DFT results

Crystal & Symmetry & System & Functional & Remark & Result \\
\hline
the aqueous cleavage of the Si-C bond of Si(OSiH3)3-CH3 (a cluster model of a low-k organosilicate) by OH⁻ & - & 3 further explicit waters, etchant at 1 mol/L, associative path & LC-ωPBE-D3(BJ)/SMD//B3LYP-D4 & this method missed its lab check; B3LYP-D4 and ωB97M-V disagree, so the saddle may be misplaced & ΔG‡ at 25 °C (maximum rise in G from the reactants or any prior minimum) 149.8 kJ/mol; lg(k/s⁻¹) per bond from Eyring theory at 25 °C and c(etchant) = 1 mol/L -13.4 \\
indium gallium zinc oxide & R3m & substitutional phosphorus on the gallium site & DD-RSH-CAM & - & nearest-neighbour P–O distance, charge state +2 1.60 Å; off-center displacement of P (charge state +2) 0.03 Å \\
F-substituted, OH-terminated amorphous Al₂O₃ (rearranged, 0.9 OH nm⁻² replaced) & - & 1.11 nm² cell & rev-vdW-DF2//r²SCAN+rVV10 & one patch of a glass that a learned potential made & vacuum level shift relative to the unmodified surface, referenced to the electrostatic potential deep in the slab 0.17 eV \\
the gas-phase dissociative ionization e⁻ + Hguan → CH3CHNHC(N(CH3)2)NCH(CH3)2⁺ + CH3 + 2 e⁻ & - & parent molecule: N,N'-diisopropyl-N'',N''-dimethylguanidine & ωB97M-V//ωB97X-D3(BJ) & - & thermochemical onset at 0 K 8.96 eV \\
H2S adsorbed on β-Si3N4(0001) with 6.0 NH2 and 6.0 NH per nm² & - & coverage 0.67 per nm², intact & rev-vdW-DF2//r²SCAN+rVV10 & not checked against measurements & ΔE_ads (negative means binding) -0.28 eV \\
gaseous FeF2(CO)⁻ & - & quartet, anion of: carbonyldifluoroiron & ωB97X-D3(BJ) & - & Hirshfeld partial charge on iron 0.23 e; q_Hirshfeld per F atom -0.45 e; Hirshfeld partial charge on the carbonyl (CO) ligand -0.33 e; Hirshfeld spin population ρ_spin(Fe) 3.25; Hirshfeld spin population on each F atom 0.09; Hirshfeld ρs(CO ligand) -0.42 \\
aluminum nitride & P6₃mc & wurtzite structure, in tension along [10-11], other stresses relaxed & DFT (r2SCAN) & - & elastic modulus E in the small-strain limit 316 GPa \\
bare Mo(110) & - & C atom (bonded to 3 H and C) of intact adsorbed MeCHO, coverage 0.89 per nm² & r²SCAN+rVV10 & - & smallest bonded C–H distance 1.09 Å; C-H bond length (max) 1.10 Å; carbon–carbon bond length 1.52 Å; height above the topmost non-hydrogen atom of the adsorbate-free surface 3.0 Å \\
hydroxylated (1̄11) face of monoclinic-phase HfO₂ with singly coordinated OH at 2.3 nm⁻² and bridging OH at 2.3 nm⁻² & - & band of the bend of OH bonded to two Hf (the lower in wavenumber of 2 such; 2 modes per cell) at the reacting site before the step O-H* + HfCl4 → O-HfCl3* + HCl, 1.3 nm² cell & r²SCAN+rVV10 & not checked against measurements & infrared intensity per cell for polarization perpendicular to the surface 60 km/mol \\
phosphosilicate glass (P/Si molar ratio 0.125, simulated as Si₃₂P₄O₇₄) & - & one HCl molecule, at one cell's bottleneck, in a ring of 8 Si, 2 P and 10 O atoms, centred 2.03 Å from the nearest atom of the undisturbed glass, closest contact H to O 1.36 Å & PBE0-D3(BJ) on r²SCAN+rVV10 geometries & not checked against measurements; the glass is a bond-switching model; for the intact gas, which may also react with the glass & overall permeation barrier along the optimal minimum-energy path (MEP) through the glass, referenced to the isolated gas species 0.60 eV; overall diffusion barrier along the optimal minimum-energy path (MEP) through the glass, referenced to the lowest-energy site 1.07 eV \\
cerium-doped HfO₂ in the polar Pca2_1 phase, Ce on 6.25% of cation sites & - & (001) film at -1% biaxial strain, one quasi-random Hf30Ce2O64 cell, lowest unconstrained path found for polarization reversal in 32 formula units & r²SCAN+rVV10 & not checked against measurements & energy barrier to polarisation reversal, ΔEb 39.1 meV per formula unit \\
70° asymmetrical (1 0 1)/(5̄ 1̄ 2̄) grain boundary of Ru₂Al₃ (Os₂Al₃ structure) & - & - & RPBE & not checked against measurements & GB energy 1.31 J/m² \\